Simulation summary

| Compound | System | Method | Remark | Segregation energy from the film's middle (negative if favorable) [eV per Si] |
|---|---|---|---|---|
| substrate-free ZrO2 film with a thickness of 6 cation layers, cut parallel to the (010) plane of the polar Pca21 crystal | c-polar, clean 2×1 slab cell, 1 Si substituting Zr per 54 Å² cell, dopants in the top cation layer | r²SCAN on r²SCAN+rVV10 geometries | the same calculation in r2SCAN+rVV10 missed its lab check | -0.972 |